DFT results

Calculations on an O atom (bonded to 3 Ga and 1 Zn; 3.26 Å from the defect) at an O vacancy (charge 0; the missing O was bonded to 2 In, 1 Ga and 1 Zn; nearest metals In at 2.0 Å, In at 2.1 Å, Ga at 2.4 Å, Zn at 2.4 Å and In at 3.2 Å) in non-crystalline InGaZnO4 with r2SCAN meta-GGA (remark: such values missed their lab check; a learned potential made the glass) yield a ¹⁷O quadrupolar coupling constant C_Q of 3.46 MHz and a quadrupole asymmetry parameter η of 0.75.